SiN2 (Pa-3), Se substituting for N, 1 in 16
functional: TASK
calculated widest gap in the density of states around E_F: 2.923 eV
calculated E_LUMO − E_HOMO: 0.815 eV

In2GaAs3 (No. 20)
functional: GGA-PBEsol
cell volume per atom: 26.3 Å3/atom

ZrTiAg (No. 107)
functional: PET-OMat-S (machine-learned potential)
elastic stiffness constant C44: 57.35 GPa
Poisson's ratio from the Hill-averaged bulk and shear moduli: 0.329
polycrystalline longitudinal sound velocity: 4.622 km/s
polycrystalline shear wave velocity: 2.334 km/s
θ_D from the mean sound velocity: 289.8 K

PbCdSn2S4 (No. 6), 2D form, 1 layer thick
functional: rVV10
cleavage energy E_cl: 0.62 J m-2

CaCu2P2(100) surface (No. 129), 7.9 Å thick film
functional: r²SCAN
mean nearest-neighbour (NN) spacing: 2.451 Å
slab thickness between the outermost nuclei: 6.600 Å
min. internuclear distance: 2.286 Å

KP(100) surface (No. 19), 6.0 Å thick film
functional: r²SCAN
surface energy: 0.30 J m-2

Sc6PtSe2(10-10) surface (No. 189), 12.9 Å thick film
functional: r2SCAN+SOC
electronic density of states near the Fermi level (within about 0.2 eV): 0.993 states/eV per atom

Cu2InAlTe4(100) surface (No. 121), 9.1 Å thick film
functional: PET-OMAD-S (machine-learned potential)
surface energy: 0.58 J m-2

Sr3CaZr4O12 (P-42m)
functional: GGA-PBEsol
formation energy per atom: -3.37 eV per atom

Cr2Ag2SbS6 (No. 12)
functional: r²SCAN
formation energy per atom: -0.60 eV per atom

ZnSb2(001) surface (No. 96), 10.5 Å thick film
functional: HSE
calculated lowest direct bandgap: 1.777 eV

RhSbS3 (P21/m), sheet, 1 layer
functional: PBEsol+DMFT
maximum long-time d-shell magnetic moment in the paramagnetic phase: 0.033 Bohr magnetons
maximum short-time (τ = 0) d-shell moment: 1.177 Bohr magnetons

Sr2AuZn3 (No. 69), Cd atom occupying a Zn lattice site (site 2 of 2), site fraction 1/18
functional: GGA-PBEsol
ΔE_sub: -0.01 eV

Cs2KMoBr4Cl2 (I4/mmm)
functional: revTPSS
CBM effective mass: 1.88 m_0

In3GaNAs3 (Cm)
functional: PET-OMat-S (machine-learned potential)
minimum optical phonon frequency ω_min at the Γ point (imaginary modes negative): 34.96 cm⁻¹

Mg14CuBi (No. 187), Al atom occupying a Mg lattice site (next to 12 Mg), x_Al = 7.14%
functional: r²SCAN
unit-cell parameter a: 6.263 Å
cell length c: 10.10 Å
average bond length at the dopant site (12 nearest neighbors): 3.096 Å
relative change in volume per atom: -2.350 %